formula  symmetry  case  experimental value  functional  remark  result
(110) STi$_{3}$ surface  Cmcm, orthorhombic  film 9.4 angstroms in thickness  -  TM  -  electron work function 3.39 eV
ordered Hg$_{0.5}$Zn$_{0.5}$Se  P3m1, trigonal  neutral mercury self-interstitial, vs. pure elements, 48 atoms/cell  -  HSE06  doubtful: it includes the strain energy of another functional's geometry  defect formation enthalpy ΔH$_{f}$ 1.85 eV
HfSe$_{6}$Te$_{2}$Zr$_{3}$  P3m1, trigonal  chlorine incorporated on the selenium sublattice (site 2 of 6), substituted fraction x = 1/24  -  r²SCAN+D3(BJ)+SOC  -  N(E) within ~0.4 eV of E$_{F}$ 0.236 states/eV per atom
(010) C$_{3}$CrTaZr surface  Imm2, orthorhombic  film 8.9 angstroms in thickness  -  rVV10  -  N(E) within ~0.2 eV of E$_{F}$ 0.522 states/eV per atom; spin polarisation in the vicinity of the Fermi level 48.40 %; largest local spin magnetic moment μ$_{spin}$ 2.159 μ_B
(101) Ir$_{8}$Pt surface  I4/mmm, tetragonal  film 10.4 angstroms in thickness  -  HSE06  -  N(E) within ~0.2 eV of E$_{F}$ 0.855 states/eV per atom
In3GaAl2As2P4  Cm  -  -  r²SCAN  -  conduction-band effective mass 0.12 mₑ
(100) BaPd$_{2}$Sn$_{2}$ surface  P4/nmm, tetragonal  film 9.5 angstroms in thickness  -  HISS+SOC  -  computed band gap 0.00 eV
Ir$_{5}$Mn  -  (010)-cut slab, ~11 Å thick, outermost Ir replaced by Rh  -  PBEsol+DMFT  -  largest long-lived d-shell local moment in the paramagnetic state 2.332 μ_B; max. d-shell μ$_{inst}$ 2.919 μ_B
ordered Hf$_{0.6}$Zr$_{0.4}$C  I4/mmm, tetragonal  -  -  HSE06  -  N(E) within ~0.2 eV of E$_{F}$ 0.093 states/eV per atom
PdSe$_{3}$Sn  P2$_{1}$/m, monoclinic  -  -  r²SCAN+D3(BJ)  -  V/N 22.9 Å^3/atom
CFe$_{2}$PSc  Cmcm, orthorhombic  -  -  GGA-PBEsol  -  enthalpy of formation -0.81 eV atom⁻¹
(100) RhSn$_{2}$SrZn surface  P4/nmm, tetragonal  film 4.6 angstroms in thickness  -  WC  doubtful: it includes the strain energy of another functional's geometry  γ$_{surf}$ 0.81 J m⁻²
Ge$_{5}$SiSn$_{6}$  P3m1, trigonal  -  -  HSEsol  -  N(E) within ~0.4 eV of E$_{F}$ 0.119 states/eV per atom
GaMgSc  P31m, trigonal  tin incorporated on the gallium sublattice (next to 6 Mg and 3 Sc), substituted fraction x = 1/9  -  r²SCAN  -  ΔE$_{sub}$ 0.37 eV
Ag2GeS3  P21/c  -  Ag2GeS3 (Cmc21): formation enthalpy = -198 kJ/mol (298 K, EMF)  GGA-PBEsol  -  enthalpy of formation -0.22 eV atom⁻¹
AlC$_{2}$MoTi$_{2}$  P6$_{3}$mc, hexagonal  neutral antisite titanium on the aluminum sublattice, 48-atom supercell  -  GGA-PBEsol  -  N(E) within ~0.4 eV of E$_{F}$ 0.405 states/eV per atom
CuLaRuY  F$\bar{4}$3m, cubic  -  -  vdW-DF3-opt1  -  computed band gap 0.00 eV
MoRu$_{2}$Ti$_{3}$  P4/mmm, tetragonal  -  -  BLYP  doubtful: it includes the strain energy of another functional's geometry  enthalpy of formation -0.55 eV atom⁻¹
Mn2Fe5Co  I4/mmm  Ni substituting for Co, 1 in 4  -  r²SCAN  -  ΔE$_{sub}$ 0.12 eV
TeO3  R-3c  (10-10) surface, 7.2 Å film  -  HSE06  -  conduction band minimum below the vacuum level 7.03 eV
AlIn$_{3}$P$_{2}$Sb$_{2}$  Amm2, orthorhombic  sulfur incorporated on the phosphorus sublattice, 25% S-doped  -  r²SCAN  -  lattice parameter a 4.388 Å; b 8.765 Å; lattice constant c 12.13 Å; average distance from the dopant site to its 4 nearest neighbors 2.653 Å; relative variation of the volume per atom 1.490 %
(100) AsCaFRh surface  P4/nmm, tetragonal  film 10.0 angstroms in thickness  -  r²SCAN  -  γ$_{surf}$ 0.89 J m⁻²
Cl$_{6}$MgMn$_{2}$  C2/m, monoclinic  2D form, thickness 1 layer  -  rVV10  not the ground state  enthalpy of formation -1.46 eV atom⁻¹
Ge$_{3}$Ir$_{4}$La$_{2}$Ti  P$\bar{4}$m2, tetragonal  -  -  AM05  -  N(E) within ~0.4 eV of E$_{F}$ 0.671 states/eV per atom
Cu$_{2}$In$_{2}$SSe$_{3}$  C2, monoclinic  -  -  GGA-PBEsol  -  incompressibility 66 GPa
Al$_{5}$InSb$_{6}$  P3m1, trigonal  neutral missing aluminum atom (site 1 of 5), 48-atom supercell  -  GGA-PBEsol  doubtful: the moment doesn't fit the electron count, so bands are partly filled on this k-mesh  computed largest gap near E$_{F}$ 0.673 eV; computed electronic gap between occupied and empty levels 0.000 eV
(001) AuCuPd$_{3}$ surface  C2/c, monoclinic  film 8.9 angstroms in thickness  -  LDA  -  electron work function 5.61 eV
AlIn$_{5}$P$_{4}$Sb$_{2}$  P1, triclinic  arsenic incorporated on the phosphorus sublattice (site 2 of 4), substituted fraction x = 1/8  -  PBEsol+D3  doubtful: it includes the strain energy of another functional's geometry  ΔE$_{sub}$ 0.05 eV
cubic BaSnO3  Pm-3m  Mg substituting for Sn, 1 in 8  -  r²SCAN  doubtful  ΔE$_{sub}$ 1.79 eV
GaHfPt$_{6}$  P4/mmm, tetragonal  -  -  r²SCAN  -  V/N 15.5 Å^3/atom
(010) La$_{2}$O$_{6}$ScTi surface  P2$_{1}$/c, monoclinic  film 8.5 angstroms in thickness  -  r²SCAN+D3(BJ)-ATM  -  magnetic moment per atom 0.10 μB/atom
GdO$_{6}$Sc$_{2}$Y  Pmn2$_{1}$, orthorhombic  -  -  HISS  -  conduction-band effective mass 1.78 mₑ